DFT results

r2SCAN+rVV10 run on cubic Cs2TlAsBr6 (#225) finished: computed electronic band gap = 1.02 eV
DFT-PBE run on LiCuMn3O12 (P1) finished: largest atomic magnetic moment = 0.49 Bohr magnetons, magnetic polarization J = 0.04 T, energy advantage of parallel spin alignment over the best alternative arrangement = 0.0 meV per magnetic atom